Simulation summary

## K2PbZrSe4 (P2/m), Cl substituting for Se (6-fold site), 1 in 16
DFT-PBEsol results
total spin moment m_s of the cell: 1 μB
max. atomic spin moment m_s: 0.219 μB

## tetragonal RbCuF₃ (I4/mcm, No. 140), (100) facet, 8.8 Å slab
DFT-HSE06 results
DOS within ~0.2 eV of E_F: 0.164 states/eV per atom

## tetragonal NiCu₃ (I4/mmm, No. 139), (100) facet, 5.3 Å slab
DFT-HSE06 results
DOS within ~0.2 eV of E_F: 0.234 states/eV per atom

## Co₂Pt, slab cut parallel to the (001) plane, thickness ≈ 11 Å, Rh substituted for the outermost Co
HISS results
remark: doubtful: the cells may be in different spin or electronic states, so their differences needn't come from the stated change
net spin moment: 1.4 Bohr magnetons per atom

## β-WP₂
SG4 results
DOS within ~0.4 eV of E_F: 0.189 states/eV per atom

## tetragonal RbMgSb (P4/nmm, No. 129), (100) facet, 12.1 Å slab
WC results
calculated band gap E_g: 0.7 eV

## tetragonal Sr₂RuGaN (P4/mmm, No. 123), neutral strontium vacancy, supercell of 30 atoms
r2SCAN+SOC results
DOS within ~0.4 eV of E_F: 0.468 states/eV per atom

## orthorhombic CdO (Pmmn, No. 59), neutral oxygen vacancy (site 1 of 2), 24-atom simulation cell, Cd-rich chemical potentials
DFT (LDA) results
remark: doubtful: it includes the strain energy of another functional's geometry
ΔE_f: 0.7 eV